r2SCAN gives the (211) surface of A15 V3As (Pm-3n) a specific surface energy of 2.34 J/m². r2SCAN predicts that the (001) surface plane of LaScSb (#139) has a specific surface energy of 0.65 J/m². r2SCAN gives the (110) surface plane of V<sub>6</sub>OsSi (#200) a specific surface energy of 3.16 J/m². r2SCAN+U gives the (100) surface plane of ZnMnSi<sub>2</sub>O<sub>6</sub> (#15) a specific surface energy of 1.00 J/m².